We ran GGA-PBEsol on Pt5Au [P4/mmm] and found that its volume is 15 Å³ per atom.
When ordered Cd0.25Hg0.75HBr [P1, no. 1] is calculated with r²SCAN, the volume is 28 Å³ per atom.
We ran LDA on B2AsN [P-4m2, no. 115] ((001) biaxial strain, ε = +0.5%) and found that its volume is 9 Å³ per atom.
We ran LDA on Sc4Cu3Ag [Im-3m] and found that its volume is 17 Å³ per atom.
When KVCl3 [P6_3/mmc, no. 194] is calculated with HSE06 (remark: not the ground state), the volume is 26 Å³ per atom.
We ran GGA-PBEsol on Hf3VCN2 [I4mm, no. 107] and found that its volume is 12 Å³ per atom.
We ran GGA-PBEsol on MgBe2Se3 [Cc] and found that its volume is 20 Å³ per atom.
We ran r²SCAN on Sr2CuAgAl4Si2 [C2] and found that its volume is 20 Å³ per atom.
We ran r2SCAN+SOC on Ga2Al4AsSb5 [P3m1] and found that its volume is 28 Å³ per atom.
We ran r2SCAN+D3(BJ)-ATM on kesterite Cu2ZnGeTe4 (-1% [100] uniaxial strain) and found that its volume is 27 Å³ per atom.
When Ca2Fe2OS2F2 [I4/mmm] is calculated with GGA-PBEsol, the volume is 14 Å³ per atom.
We ran GGA-PBEsol on ZnCuIr4Sn4 [C2/m, no. 12] and found that its volume is 18 Å³ per atom.